Computed values

With r2SCAN+rVV10, we obtain for initially bare amorphous InGaZnO4, after replacing 6.0 O per nm² by 2 F each (1.16 nm² cell) (remark: from a provisional projection; one patch of a glass that a learned potential made) a back-bond strength as mean ICOHP before modification, Ga–O bonds that stay intact at surface Ga bonding to 2 added F of -5.59 eV and a post-modification mean ICOHP of surviving back bonds to O at surface Ga bonded to 2 added F of -5.33 eV. Calculations on the initially bare amorphous HfO2 surface at an adsorbed HF coverage of 10.0 nm⁻² (1.20 nm² cell) with r2SCAN+rVV10 (remark: a rebuilt layer, which a real surface needn't reach; from a provisional projection; one patch of a glass that a learned potential made) yield an avg. ICOHP(Hf–O) before modification (intact back bonds, lifted surface Hf bound to 6 added F) of -6.46 eV and an avg. intact Hf-O back-bond ICOHP (after modification, lifted surface Hf bonded to 6 added F) of -3.78 eV. Calculations on the siloxane-bridged (0001) surface of α-quartz SiO2, initially bare, after substitution of 2 Cl for each of 7.0 O atoms per nm² (1.44 nm² cell) with r2SCAN+rVV10 (remark: a rebuilt layer, which a real surface needn't reach; from a provisional projection) yield a back-bond strength as mean ICOHP before modification, Si–O bonds that stay intact at surface Si bonding to 1 added Cl of -9.04 eV and a post-modification mean ICOHP of surviving back bonds to O at surface Si bonded to 1 added Cl of -8.73 eV. With r2SCAN+rVV10, we obtain for the otherwise clean (10-10) surface of wurtzite ZnO at an adsorbed hydrogen coverage of 4.5 atoms nm⁻² (1.34 nm² cell) (remark: from a provisional projection) a back-bond strength as mean ICOHP before modification, Zn–O bonds that stay intact at surface Zn bonding to 1 added H of -2.41 eV and a post-modification mean ICOHP of surviving back bonds to O at surface Zn bonded to 1 added H of -1.51 eV. Calculations on F-bearing a-Al2O3 in a rearranged geometry after 1:2 exchange of O for F at 1.8 O sites/nm² (1.11 nm² cell) with r2SCAN+rVV10 (remark: a rebuilt layer, which a real surface needn't reach; from a provisional projection; one patch of a glass that a learned potential made) yield an avg. ICOHP(Al–O) before modification (intact back bonds, lifted surface Al bound to 2 added F) of -6.57 eV and an avg. intact Al-O back-bond ICOHP (after modification, lifted surface Al bonded to 2 added F) of -5.76 eV. With r2SCAN+rVV10, we obtain for initially bare bixbyite In2O3(111), after replacing 5.1 O per nm² by S (1.78 nm² cell) (remark: from a provisional projection) a back-bond strength as mean ICOHP before modification, In–O bonds that stay intact at surface In bonding to 2 added S of -3.26 eV and a post-modification mean ICOHP of surviving back bonds to O at surface In bonded to 2 added S of -3.40 eV. Calculations on the (-111) surface of monoclinic ZrO2, bare at first, then loaded with 5.3 HCl per nm² (1.33 nm² cell) with r2SCAN+rVV10 (remark: a rebuilt layer, which a real surface needn't reach; from a provisional projection) yield a back-bond strength as mean ICOHP before modification, Zr–O bonds that stay intact at surface Zr bonding to 1 added Cl of -4.10 eV and a post-modification mean ICOHP of surviving back bonds to O at surface Zr bonded to 1 added Cl of -4.14 eV. With r2SCAN+rVV10, we obtain for hydroxylated anatase TiO2(001) with 4.7 × 10¹⁴ terminal OH cm⁻² and 3.1 × 10¹⁴ adsorbed HF cm⁻² (1.28 nm² cell) (remark: from a provisional projection) a back-bond strength as mean ICOHP before modification, Ti–O bonds that stay intact at surface Ti bonding to 1 added F of -4.69 eV and a post-modification mean ICOHP of surviving back bonds to O at surface Ti bonded to 1 added F of -4.66 eV. With r2SCAN+rVV10, we obtain for restructured clean β-Ga2O3(010) after a surface uptake of 5.1 HCl nm⁻² (1.37 nm² cell) (remark: a rebuilt layer, which a real surface needn't reach; from a provisional projection) a back-bond strength as mean ICOHP before modification, Ga–O bonds that stay intact at surface Ga bonding to 1 added Cl of -4.55 eV and a post-modification mean ICOHP of surviving back bonds to O at surface Ga bonded to 1 added Cl of -5.04 eV.